Simulation summary

With r2SCAN+rVV10, we obtain for IrCu₃Ag₂ (P-3m1) a density of states within about 0.2 eV of the Fermi level of 0.511 states/eV per atom.

With HSE06, we obtain for Ba₂ScHfO₆ (Fm-3m) a calculated band gap of 0.00 eV.

Calculations on Na₂SnZrSe₃S (Pm) with SevenNet-l3i5 (machine-learned potential) yield a volume of 25.2 Å³ per atom.

Experiment gives unstrained BeTe (F-43m) a band gap of 2.8 eV. Calculations on BeTe (F-43m) (+3.38% shear deformation between [110] and [001]) with HSE06 yield a calculated band gap of 2.54 eV.